First-principles data

According to DD-PBE0 on HSE06 geometries, interstitial Au in 4H-SiC (P63mc) (4H polytype, charge +2, spin 1/2, about Cs symmetry, nucleus: Au with 4 C at 2.04 to 2.38 Å and 1 Si at 2.31 Å, part of the defect, 2.1 Å from the atom with the most spin) has a ∫(ρ↑ − ρ↓) dV over the atom's Voronoi cell of 0.165 electrons.